Ba2PdTaO6 in Fm-3m, #225 by r2SCAN meta-GGA => mean Bader effective charge QB of Ba 1.60 e, mean Bader effective charge QB of Pd 1.31 e, mean Bader effective charge QB of Ta 2.91 e, mean Bader effective charge QB of O -1.24 e
Zr3AgZn2 in P4/mmm, #123 by r2SCAN meta-GGA => ε″ (interband, 3 eV) 12, ε″ (interband, 5 eV) 6.7
CoCrO4 in Cmcm, #63 by r2SCAN+U => mean Co spin magnetic moment including the spin polarization it induces 3 μ_B
BaCa2Te3 in P-3m1, #164 by r2SCAN+rVV10 => average volume per atom 35.5 Å^3/atom
Ni2CoGe in I4/mmm, #139 by r2SCAN meta-GGA => worst-axis ρ0λ 16.0 ×10⁻¹⁶ Ω m², degree of transport spin polarisation 46 %
Mg5CuAg6 in Immm, #71 by r2SCAN meta-GGA => Cu 3d partial density of states at the Fermi level per eV per Cu atom 0.079, Ag 4d partial density of states at the Fermi level per eV per Ag atom 0.029
Mg8In5Ga in I-4, #82 by r2SCAN meta-GGA => mean Bader effective charge QB of Mg 1.39 e, mean Bader effective charge QB of In -1.86 e, mean Bader effective charge QB of Ga -1.79 e
CsRbTl2I8 in I-4 by r2SCAN+rVV10 => modulus of the rubidium nuclear quadrupole coupling e²Qq/h 1.81 MHz, highest pure quadrupole resonance frequency of rubidium 0.907 MHz
Sr2SiF8 in C2/m by r2SCAN shifted to the HSE06 gap => absorption threshold for vertical transitions at α = 1 μm⁻¹ 9.19 eV, calculated onset–gap separation (E_onset − E_gap) 0.26 eV, absorption threshold for vertical transitions at α = 10 μm⁻¹ 10.88 eV, linear absorption coefficient (direct transitions, 589 nm) 0.00 per μm, η_max of an ideal 0.5 μm thick solar cell (direct transitions only) 0.0 %
W5NiIr4 in P4/mmm, #123 by r2SCAN meta-GGA => optical reflectivity R at 450 nm 58 %, optical reflectivity R at 550 nm 57 %, optical reflectivity R at 633 nm 59 %, optical reflectivity R at 650 nm 59 %
Rb3LaU2Se6 in C2/m, #12 by r2SCAN+rVV10 => effective density of states for holes at T = 300 K 3.3e+20 per cm³, energy separation to the next valence band of the same spin 0.00 eV, E_VBM − E_VBM(opposite spin) 2.24 eV
Fr5H3Br2 in C2/m, #12 by r2SCAN+rVV10 => effective mass of holes at 7° to the bc-plane normal 2.7 m0, b-axis hole mass mh,b 3.6 m0, mh* (7° from c) 48 m0
ScHfGa2 in Amm2, #38 by r2SCAN meta-GGA => average atomic basin volume of scandium from Bader analysis 11.9 Å³, average atomic basin volume of hafnium from Bader analysis 17.4 Å³, average atomic basin volume of gallium from Bader analysis 23.5 Å³
LiNi2O4 in Imma, #74 by r2SCAN+U => ΔHf -1.23 eV per atom
Pd3BiP in Imma, #74 by r2SCAN meta-GGA => mean Bader effective charge QB of Pd -0.17 e, mean Bader effective charge QB of Bi 0.61 e, mean Bader effective charge QB of P -0.09 e
SrW6S8 in R-3, #148 by r2SCAN meta-GGA => Sr 4d partial density of states at the Fermi level per eV per Sr atom 0.17, W 5d partial density of states at the Fermi level per eV per W atom 1.01, S 3p partial density of states at the Fermi level per eV per S atom 0.29
LaZrCu in Cmcm, #63 by r2SCAN meta-GGA => ΔHf -0.04 eV per atom
GdHg in Pm-3m, #221 by r2SCAN meta-GGA => bulk modulus K 68 GPa
Rb4Bi2O5 in Cm, #8 by r2SCAN meta-GGA => calculated lowest direct bandgap including spin-orbit interaction 3.33 eV
RhRuTe6 in P-1, #2 by r2SCAN+rVV10 => calculated energy gap including spin-orbit interaction 0.00 eV
Cs2NaNbOF5 in I4mm, #107 by HSE06 hybrid DFT => max. abs. magnetic moment per Nb atom (within atomic spheres) 0.39 μ_B
KPbBr3 in Cmcm, #63 by r2SCAN+rVV10 shifted to the HSE06 gap => absorption threshold for vertical transitions at α = 1 μm⁻¹ 3.78 eV, calculated onset–gap separation (E_onset − E_gap) 0.17 eV, absorption threshold for vertical transitions at α = 10 μm⁻¹ 4.16 eV, linear absorption coefficient (direct transitions, 589 nm) 0.00 per μm, η_max of an ideal 0.5 μm thick solar cell (direct transitions only) 0.3 %
Y2RhGe3 in Pmm2, #25 by r2SCAN meta-GGA => CIE 1976 lightness 77, CIELAB a* -1, b* (CIELAB color) 5, CIELAB chroma C* 6
ZrZn5 in Cmmm by r2SCAN meta-GGA => electron occupation of the 4d subshell per zirconium atom 4.1, band center ε_4d − EF of occupied Zr states -1.84 eV, electron occupation of the 3d subshell per zinc atom 10, band center ε_3d − EF of occupied Zn states -7.47 eV